Calculated properties

Calculations on a (100) slab of monoclinic MoY2O6 (top layer O, then O and Y, from the bulk band edges) with r2SCAN meta-GGA yield an ionization potential of 6.22 eV.
With r2SCAN with HSE06 band edges, we obtain for an O self-interstitial (O_i) in orthorhombic perovskite praseodymium indate an emission FWHM at room temperature for hole capture in charge state -2 of 0.62 eV.